Calculated properties

## a-Si₃N₄ with an areal density of 4.3 per nm² for NH₂ and 4.3 per nm² for NH, reaction N-H* + MoCl5 → N-MoCl4* + HCl at a full inhibitor layer of dichlorodimethylsilane (bound by SiMe2Cl2 + H* → SiC2H6Cl* + HCl; 2.6 per nm²), less one molecule per cell,, surface cell area 1.16 nm²
r²SCAN+rVV10 results
remark: one patch of a glass that a learned potential made; the slab has a lower form
transition-state Mo–N distance (reacting atoms): 2.12 Å
transition-state N–H distance (reacting atoms): 1.37 Å
transition-state Mo–Cl distance (reacting atoms): 3.79 Å
transition-state H–Cl distance (reacting atoms): 1.58 Å